Simulation summary

I adatom on Ru(0001) precovered with 1.3 hexafluoroacetylacetonate per nm², 1.59 nm² cell, hfac: hexafluoroacetylacetonate
functional: r²SCAN+rVV10//rev-vdW-DF2
remark: the same calculation in rev-vdW-DF2 missed its lab check on clean surfaces; the clean surface's cell may differ in width
change in adsorption energy from the clean surface (positive if weaker): -0.02 eV